{"compound": "cubic intermetallic CaZnAl", "space_group": "No. 216", "method": "hybrid DFT (HSE06)", "volume [Å³ per atom]": 24}
{"compound": "rhombohedral PtN2O2", "space_group": "No. 166", "system": "at 2 GPa", "method": "HSE06+D3", "volume [Å³ per atom]": 13}
{"compound": "trigonal barium manganese tungsten oxide BaMnWO6", "space_group": "No. 149", "system": "+2% strain along [11-20], no Poisson relaxation", "method": "LAK", "total magnetic moment per atom [μB/atom]": 0.3}
{"compound": "trigonal InAlBP3", "space_group": "No. 156", "method": "hybrid DFT (HSE06)", "calculated smallest direct gap [eV]": 0.892, "orientationally averaged effective hole mass (harmonic average) [m_e]": 0.284, "polycrystalline shear modulus in the Voigt-Reuss-Hill approximation [GPa]": 49.86, "modulus of elasticity (Hill average) [GPa]": 126.5, "c11 [GPa]": 144.1, "c12 [GPa]": 51.95}
{"compound": "cubic intermetallic HfPdCuSn", "space_group": "No. 216", "method": "DFT (LDA)", "calculated band gap [eV]": 0.0}
{"compound": "AgCuSc2Se4", "space_group": "I-42m", "system": "+0.75% uniaxial strain along [001]", "method": "DFT (r2SCAN)", "remark": "without LO-TO splitting", "maximum zone-center phonon frequency (no LO-TO splitting) [1/cm]": 274}
{"compound": "tetragonal magnesium zinc nitride Mg2ZnN2", "space_group": "No. 139", "system": "under uniaxial strain of +2% in the [100] direction", "method": "DFT (r2SCAN)", "isotropic average of the lattice thermal conductivity tensor at 300 K [W/(m·K)]": 15.06, "lattice thermal conductivity κ_⊥ (normal to c) at 300 K [W/(m·K)]": 12.58, "c-axis lattice thermal conductivity at 300 K [W/(m·K)]": 20.03, "isotopically pure lattice thermal conductivity κ_pure at 300 K, averaged over x, y and z [W/(m·K)]": 15.96}
{"compound": "tetragonal scandium manganese gold carbide Sc2MnAuC", "space_group": "No. 123", "method": "hybrid DFT (HSE06)", "remark": "not the ground state", "calculated band gap [eV]": 0.0}